Calculated properties

Task: estimate the PBEsol result for Al3CoRu2 in I4/mmm.
Answer: E_f -0.63 eV/atom

Q: What does HSE06 give for GaNa2BO4 in I-4?
A: The E_f is -2.12 eV/atom.

Q: What does r²SCAN give for MoCs2O2S2 in C2/c?
A: The E_f is -1.77 eV/atom.

Task: estimate the MACE-MPA-0 (machine-learned potential) result for AgYCaTe3 in Cmcm.
Answer: E_f -1.18 eV/atom

Q: What does MS1 give for ZrHfCN in I-4m2 (remark: doubtful: it includes the strain energy of another functional's geometry)?
A: The E_f is -1.41 eV/atom.

Task: estimate the r²SCAN result for CuLiNaF6 in P312.
Answer: E_f -2.13 eV/atom

Task: estimate the SCAN+rVV10 result for Ni5Ba6O15 in R32 (remark: doubtful: it includes the strain energy of another functional's geometry).
Answer: E_f -2.17 eV/atom

Task: estimate the r2SCAN+rVV10 result for V3Fe2 in P4/mmm (remark: doubtful: it includes the strain energy of another functional's geometry).
Answer: E_f -0.07 eV/atom

Task: estimate the SevenNet-0+D3(BJ) (machine-learned potential) result for SiBiTe3 in P-31m.
Answer: E_f -0.17 eV/atom

Task: estimate the r²SCAN result for Mg5LaBaSi3 in Imm2.
Answer: E_f -0.35 eV/atom

Q: What does HSE06 give for FeZrScGe2 in C2/m?
A: The E_f is -0.49 eV/atom.

Task: estimate the HSE06 result for Cd2MgSe2Te in P3m1.
Answer: E_f -0.89 eV/atom

Q: What does PBEsol give for Zn6S5Se in C2?
A: The E_f is -0.80 eV/atom.

Q: What does PBEsol give for ScHf2La6 in Immm?
A: The E_f is 0.15 eV/atom.

Task: estimate the PET-OMAD-S (machine-learned potential) result for In6Au12Pd in R-3.
Answer: E_f -0.12 eV/atom

Task: estimate the r²SCAN result for Ag2Sn2Si3GeTe8 in C2/m.
Answer: E_f 0.02 eV/atom

Task: estimate the r²SCAN result for AuV4AsN2 in P-6m2.
Answer: E_f -0.78 eV/atom

Task: estimate the r2SCAN+rVV10 result for Si4SeS in P-1.
Answer: E_f -0.25 eV/atom

Q: What does r²SCAN give for fergusonite samarium orthoniobate (remark: doubtful: it includes the strain energy of another functional's geometry)?
A: The E_f is -3.35 eV/atom.

Q: What does PET-OMAD-S (machine-learned potential) give for tin dibromide in P63/m?
A: The E_f is -0.90 eV/atom.
Measurements on SnBr2 (Pnma) find a formation enthalpy of -61.5 kcal/mol.

Q: What does PBEsol give for cobalt monoaluminide in P213?
A: The E_f is -0.41 eV/atom.
Experimentally, CoAl (CsCl type, Pm-3m) has a formation enthalpy of -26.4 kcal/mol.

Q: What does PBEsol give for AuPd2Y3Mg3 in P-62m?
A: The E_f is -0.67 eV/atom.

Task: estimate the r²SCAN result for CoPTe in P21/c (remark: doubtful: it includes the strain energy of another functional's geometry).
Answer: E_f -0.29 eV/atom

Q: What does TPSS give for Fr2KCl3 in P-3m1 (remark: doubtful: it includes the strain energy of another functional's geometry)?
A: The E_f is -1.95 eV/atom.

Q: What does HSE06 give for Ba2N2Cl in C2/c (remark: doubtful: it includes the strain energy of another functional's geometry)?
A: The E_f is -1.26 eV/atom.

Task: estimate the r2SCAN+D3(BJ)-ATM+SOC result for ordered SrS0.25Se0.75 in P2/c (remark: doubtful: it includes the strain energy of another functional's geometry).
Answer: E_f -2.44 eV/atom

Task: estimate the r²SCAN result for InGaAl2P2Sb2 in Cm.
Answer: E_f -0.31 eV/atom

Q: What does PBEsol give for Sc3Ru2Co in P4/mmm?
A: The E_f is -0.46 eV/atom.

Q: What does HSE06 give for Pb2CdSnTe4 in R3m?
A: The E_f is -0.40 eV/atom.

Task: estimate the PET-MAD-S 1.6 (machine-learned potential) result for Cs2KIrH6 in Fm-3m.
Answer: E_f -0.43 eV/atom

Task: estimate the SCAN+rVV10 result for ordered Hf0.5Zr0.5O in P321.
Answer: E_f -2.98 eV/atom

Task: estimate the PBEsol result for Sn2TiIn3O6 in C2/m.
Answer: E_f -1.39 eV/atom